* p(2×2) asymmetric-dimer reconstruction of clean Si(100), surface Si atom (bonded to 3 Si, and to P of the adsorbate; 0.5 Å below the adsorbate-free surface's top heavy atom) beside intact adsorbed PH3, θ = 0.85 nm⁻²: r2SCAN ΔSCF on r2SCAN+rVV10 geometries (remark: its lab check passed, but had no case like this) E$_B$(Si 2p3/2) (adsorbate-free surface E$_{vac}$ = 0, calibrated to one experimental line) 104.83 eV, XPS chemical shift of Si 2p3/2 from the substrate component 0.59 eV, Si 2p3/2 BE shift from the substrate line (initial-state part only) 0.46 eV, ΔBE_final(Si 2p3/2) vs. substrate peak 0.13 eV
* CH$_3$-terminated amorphous SiO$_2$ (4.1 Si-CH$_3$ nm⁻²), surface Si atom (bonded to 4 O, and to O of the adsorbate; 3.3 Å below the adsorbate-free surface's top heavy atom) beside intact adsorbed Hf(OMe)4, θ = 0.69 nm⁻²: HSE06 ΔSCF on r2SCAN+rVV10 geometries (remark: its lab check passed, but had no case like this; one small patch, and a learned potential made the glass) E$_B$(Si 2p3/2) (adsorbate-free surface E$_{vac}$ = 0, calibrated to one experimental line) 108.44 eV, XPS chemical shift of Si 2p3/2 from the substrate component 0.33 eV
* pristine NiSi(010) in the Pnma setting with b as the smallest lattice parameter, Si atom (bonded to 2 H and I, and to Si of the surface) of intact adsorbed SiH2I2, θ = 0.89 nm⁻²: RPBE ΔSCF on r2SCAN+rVV10 geometries (remark: its lab check passed, but had no case like this; the thin slab distorts; the surface is metastable, as it has a lower form; partly dissociated, with a bond stretched by over 18%; at best metastable, as a reacted form is lower) Si 2p3/2 binding energy (referenced to the Fermi level, calibrated to one measured line) 100.41 eV, XPS chemical shift of Si 2p3/2 from the substrate component 0.73 eV
* bare (0001)-oriented β-Si$_3$N$_4$ surface, Si atom (in Cl3Si; bonded to 3 Cl, and to N of the surface) of reacted SiCl4 (split into Cl3Si (on N and Si) and Cl (on Si)), θ = 0.67 nm⁻²: HSE06 ΔSCF on r2SCAN+rVV10 geometries (remark: its lab check passed, but had no case like this; the surface is metastable, as it has a lower form; other products may be lower) E$_B$(Si 2p3/2) (adsorbate-free surface E$_{vac}$ = 0, calibrated to one experimental line) 109.37 eV, XPS chemical shift of Si 2p3/2 from the substrate component 2.55 eV
* bare CoSi2(111), ending in a Si-Co-Si trilayer, surface Si atom (bonded to 3 Co and 3 Si, and to C of the adsorbate; level with the adsorbate-free surface's top heavy atom) beside reacted CF3 (split into CF2 (on Co and Si) and F (on Si)), coverage 0.91 per nm²: r2SCAN ΔSCF on r2SCAN+rVV10 geometries (remark: its lab check passed, but had no case like this; other products may be lower) Si 2p3/2 binding energy (referenced to the Fermi level, calibrated to one measured line) 98.94 eV, XPS chemical shift of Si 2p3/2 from the substrate component -0.45 eV, Si 2p3/2 BE shift from the substrate line (initial-state part only) -0.43 eV, ΔBE_final(Si 2p3/2) vs. substrate peak -0.02 eV